| formula | symmetry | functional | remark | result |
|---|---|---|---|---|
| Al₃In₃N₂As₄ | P3m1 | DFT-PBEsol | - | calculated band gap 0.00 eV |
| C₁₀H₈ | P2₁/c | r2SCAN+rVV10 | doubtful | hole mass (harmonic mean over directions) 2.278 m_e |